First-principles data

ordered NaCl0.8Br0.2 (space group No. 12), (110) facet, 7.6 Å film by DFT-HSE06 -> surface energy 0.36 J/m2
SnGe4Si (space group Cm) by MACE-MPA-0 (machine-learned potential) -> bulk modulus 67 GPa
Al3Ga2InSbP5 (space group No. 146) by DFT-PBEsol -> hole mass (harmonic mean over directions) 0.367 m_e, energy of mixing from InGa2Al3Sb6 and InGa2Al3P6 in the R3 structure 31.82 meV/atom
chalcopyrite MgSiAs2, vanadium replacing magnesium, 1 in 10 by DFT-r2SCAN -> net spin moment of the cell 3 μB, largest spin moment on one atom 2.482 μB
BaAs2O6 (space group C2/c) by DFT-HSE06 -> lattice constant a 7.384 Å, lattice constant b 17.83 Å, lattice constant c 4.993 Å
CuScB (space group No. 63), (100) facet, 3.4 Å film by GAM -> work function 3.17 eV
IrMo (space group No. 123), (110) facet, 9.7 Å film by DFT-HSE06 -> density of states within about 0.2 eV of the Fermi level 0.658 states/eV per atom
MgHgZnS3 (space group Imm2), (010) surface, 6.0 Å film by DFT (LDA) -> calculated band gap 1.54 eV
RhIrHfSc (space group No. 216), Ni(Rh), 1 in 8 by MACE-MPA-0 (machine-learned potential) -> substitution energy 0.91 eV
Ga2PdIrLa (space group No. 129), V(Ga)^{0} (5-fold site), 30-atom cell by mBEEF -> density of states within about 0.4 eV of the Fermi level 0.608 states/eV per atom
Ni2VTe3 (space group No. 11), neutral vanadium interstitial, 24-atom cell, from the pure elements by BEEF-vdW (remark: doubtful: it includes the strain energy of another functional's geometry) -> formation energy 0.15 eV
Ga2Fe6N (space group No. 123), S(N), 1 in 4 by PBEsol+DMFT -> largest lasting moment of a d shell in the paramagnet 1.900 μB, largest instantaneous moment of a d shell 2.410 μB
Mg12S10TeSe (space group No. 5) by HLE17 -> mean electron effective mass 0.32 m_e
SnCa2S4 (space group No. 55), (100) facet, 7.0 Å film by DFT-r2SCAN -> ionization energy 5.52 eV
LaK3Br6 (space group No. 148) by SOGGA -> mean electronic relative permittivity 2.671, long-wavelength refractive index (mean over directions) 1.634, birefringence (extraordinary less ordinary index) 0.041
Nb2Ru3Cu3 (space group No. 164) by DFT-r2SCAN -> volume 14.1 Å³/atom
SnZnMg (space group No. 36) by DFT-r2SCAN -> lattice constant a 4.469 Å, lattice constant b 7.751 Å, lattice constant c 7.319 Å
Pt8Fe2Mn (space group No. 12), (100) facet, 13.3 Å film by DFT-r2SCAN -> net magnetic moment 1.22 μB/atom
Sn2Cu2AgNi3 (space group No. 115), Au(Ag), 1 in 4 by DFT-HSE06 (remark: doubtful: it relaxed to a cell whose proportions differ from the given one's by over 8%) -> substitution energy -0.32 eV
Pt8Mo2VNb (space group No. 69) by DFT (LDA) (remark: doubtful: it includes the strain energy of another functional's geometry) -> formation energy -0.52 eV/atom
In2Ca4O (space group No. 141) by DFT-PBEsol (remark: without LO-TO splitting) -> highest zone-center phonon frequency 379 cm-1
Nb3MoCo8 (space group P3m1), neutral Nb vacancy (next to 12 Co, 1 Mo and 3 Nb), 36-atom cell by SOGGA -> density of states within about 0.4 eV of the Fermi level 1.557 states/eV per atom, spin polarisation near the Fermi level -15.68 %, net spin moment of the cell 20.88 μB, largest spin moment on one atom 1.182 μB
In3CuAgAu (space group No. 12), (110) facet, 4.7 Å film by vdW-DF-cx -> work function 4.14 eV
Zn10STe9 (space group P1) by optB86b-vdW -> calculated widest gap near the Fermi level 0.713 eV, calculated gap between filled and empty levels 0.713 eV